the gas-phase reaction Si(CH3)3(N(CH3)2) → Si(CH3)3(NCH3) + CH3 was studied in ωB97M-V//PBE0-D3(BJ), where its Δ_rH(298 K) equals 351.7 kJ/mol.
the SF6/CoSi2(111) adsorption system, bare substrate with Si-Co-Si trilayer termination (adsorbed as the whole molecule, 0.91 per square nanometre) was studied in r2SCAN+rVV10 (remark: at best metastable, as a reacted form is lower in r2SCAN+rVV10), where its closest-contact distance between adsorbate F and surface Si atoms not bonded to each other equals 3.60 angstrom and its largest-magnitude change in S-F bond length on adsorption (signed) equals 0.002 angstrom.
Within r2SCAN+rVV10//rev-vdW-DF2, cubic titanium(IV) bromide (remark: not checked against measurements) is found to have an enthalpy of formation at 298 K from solid Ti and Br2 gas at 1 bar (harmonic approximation) of -1.567 eV atom⁻¹.
gaseous Si(O)HMe (name: hydrido(methyl)oxosilicon) was studied in B2GP-PLYP-D3(BJ)//ωB97X-D3(BJ) (remark: not checked against measurements; the ion is at best metastable), where its adiabatic ionization energy equals 9.98 eV.
Within RPBE//rev-vdW-DF2, HCN* → CH* + N* on Rh(111) precovered with 2.0 CN/nm² (lateral cell area: 1.01 nm²) (remark: any barrier to entering the layer is left out) is found to have a transition-state energy relative to the gas-phase reactant of 0.16 eV.
PF3 adsorbed on the silicon-terminated (112) face of tetragonal MoSi2 already carrying 15.7 silicon adatoms per square nanometer (lateral cell area: 1.65 nm²) was studied in rev-vdW-DF2 (remark: the search may have missed a lower arrangement of the layer; the layer is metastable), where its net QTAIM charge on the adsorbate equals -1.02 e, its adsorption-induced work function change equals 0.17 eV and its highest harmonic wavenumber of the adsorbate equals 816 1/cm.
A C atom (bonded to O and W, and to Ni of the surface; one of 2 alike) of intact adsorbed W(CO)6 on clean (110)-oriented NiAl surface (adsorbate coverage of 1.08 per nm²) was studied in RPBE ΔSCF on r2SCAN+rVV10 geometries (remark: its lab check passed, but had no case like this; at best metastable, as a reacted form is lower), where its BE(C 1s) relative to the Fermi edge with single-line experimental calibration equals 285.35 eV.
Within ωB97M-V//ωB97X-D3(BJ), the formation of the CH3CO⁺/OH⁻ ion pair in electron collisions with free AcOH molecules (parent molecule: acetic acid) (remark: not checked against measurements) is found to have a thermochemical threshold E_th(0 K) of 9.86 eV.
Within ωB97M-V//ωB97X-D3(BJ), dissociative ionization of gaseous TaBr4 into TaBr3 + Br⁺ + 2 e⁻ by electron impact (remark: not checked against measurements; a ground state's spin is unsure) is found to have a thermochemical threshold E_th(0 K) of 15.43 eV.
Within hybrid DFT (HSE06), Cu on Ta's site in B-Ta2O5 (C2/c) (remark: a charge may not be stable; this method missed its lab check) is found to have a minimum stable charge q_min of -4 e.
the Al(N(CH3)2)F fragment adsorbed on the aluminum-terminated (100) surface of RuAl was studied in rev-vdW-DF2 (remark: this method missed its lab check), where its E_f [Al(s)/CH4(g)/NH3(g)/HF(g)/H2(g) references] equals -1.22 eV.
Within harmonic transition-state theory on optB88-vdW//rev-vdW-DF2, the surface reaction SiCl2I* → SiClI* + Cl* on the Si-terminated IrSi(011) surface (axes b < a < c) (remark: the same calculation in rev-vdW-DF2 missed its lab check on barriers) is found to have a log10(k_f/s⁻¹) at 200 °C of 11.4, a log10(k_f/s⁻¹) at 300 °C of 11.6, a log10(k_f/s⁻¹) at 400 °C of 11.8 and a log10 of the reverse reaction rate per site in s⁻¹ at unit coverages and 300 °C of 5.6.